{"compound": "MgSnZn2O4", "space_group": "Cm", "system": "Zn_Sn^{0} center, 32-atom supercell", "method": "DFT (r2SCAN)", "mean outward shift of the defect site's first shell of neighbours [Å]": -0.076, "largest shift of a host atom [Å]": 0.944}
{"compound": "YSc2AlN4", "space_group": "R-3m", "system": "V_N^{0} center (next to 3 Sc and 3 Y), 32-atom supercell", "method": "DFT (r2SCAN)", "mean outward shift of the defect site's first shell of neighbours [Å]": 0.056, "largest shift of a host atom [Å]": 0.075}
{"compound": "HfSnSi2O8", "space_group": "Cmmm", "system": "Hf_Sn^{0} center, 48-atom supercell", "method": "DFT (PBEsol)", "mean outward shift of the defect site's first shell of neighbours [Å]": -0.001, "largest shift of a host atom [Å]": 0.020}
{"compound": "Ti2Rh3Cu", "space_group": "P-3m1", "system": "Ti_Cu^{0} center, 36-atom supercell", "method": "DFT (r2SCAN)", "mean outward shift of the defect site's first shell of neighbours [Å]": 0.008, "largest shift of a host atom [Å]": 0.122}
{"compound": "Ba4Ag2O", "space_group": "P2_1/m", "system": "V_Ba^{0} center (14-fold site), 28-atom supercell", "method": "DFT (r2SCAN)", "remark": "doubtful: a label or description may not fit the structure that was computed", "mean outward shift of the defect site's first shell of neighbours [Å]": 0.571}
{"compound": "Co5PtAl6", "space_group": "Cmmm", "system": "V_Co^{0} center (site 2 of 3), 36-atom supercell", "method": "DFT (PBEsol)", "mean outward shift of the defect site's first shell of neighbours [Å]": -0.078, "largest shift of a host atom [Å]": 0.106}
{"compound": "Sn3Ge3Si8", "space_group": "P1", "system": "neutral Si vacancy (site 1 of 8), 42-atom cell", "method": "DFT (PBEsol)", "mean outward shift of the defect site's first shell of neighbours [Å]": -0.477, "largest shift of a host atom [Å]": 1.651}
{"compound": "BaSn2Te3", "space_group": "Pmc2_1", "system": "Sn_Te^{0} center (next to 2 Ba and 4 Sn), 24-atom supercell", "method": "DFT (r2SCAN)", "mean outward shift of the defect site's first shell of neighbours [Å]": -0.070, "largest shift of a host atom [Å]": 0.280}
{"compound": "CsAcS2", "space_group": "R3m", "system": "Ac_Cs^{0} center, 28-atom supercell", "method": "DFT (r2SCAN)", "mean outward shift of the defect site's first shell of neighbours [Å]": -0.209, "largest shift of a host atom [Å]": 0.233}
{"compound": "NbPd12Sn3", "space_group": "P4/mmm", "system": "neutral Pd vacancy (site 4 of 5), 32-atom cell", "method": "DFT (r2SCAN)", "mean outward shift of the defect site's first shell of neighbours [Å]": -0.044, "largest shift of a host atom [Å]": 0.116}
{"compound": "NaBa2Ni3O6", "space_group": "Fmmm", "system": "neutral Ba vacancy (10-fold site), 24-atom cell", "method": "DFT (r2SCAN)", "mean outward shift of the defect site's first shell of neighbours [Å]": 0.111, "largest shift of a host atom [Å]": 0.228}
{"compound": "tantalum tetrachloride (TaCl4)", "space_group": "C2/m", "system": "V_Cl^{0} center (site 3 of 3), 40-atom supercell", "method": "r²SCAN+D3(BJ)", "mean outward shift of the defect site's first shell of neighbours [Å]": 0.350, "largest shift of a host atom [Å]": 0.354}
{"compound": "La2RuZn3", "space_group": "R-3m", "system": "La_Ru^{0} center, 24-atom supercell", "method": "DFT (r2SCAN)", "mean outward shift of the defect site's first shell of neighbours [Å]": 0.177, "largest shift of a host atom [Å]": 0.210}
{"compound": "V4C2PS", "space_group": "P-6m2", "system": "Vac_S^{0} center, 32-atom supercell", "method": "DFT (r2SCAN)", "mean outward shift of the defect site's first shell of neighbours [Å]": 0.034, "largest shift of a host atom [Å]": 0.065}
{"compound": "GaAl5As6", "space_group": "Pmm2", "system": "neutral Al vacancy (site 3 of 3), 24-atom cell", "method": "DFT (PBEsol)", "mean outward shift of the defect site's first shell of neighbours [Å]": -0.247, "largest shift of a host atom [Å]": 0.354}
{"compound": "nickel trialuminide (NiAl3)", "space_group": "Pmmm", "system": "Ni_Al^{0} center (next to 10 Al and 2 Ni), 32-atom supercell", "method": "DFT (r2SCAN)", "mean outward shift of the defect site's first shell of neighbours [Å]": -0.058, "largest shift of a host atom [Å]": 0.105}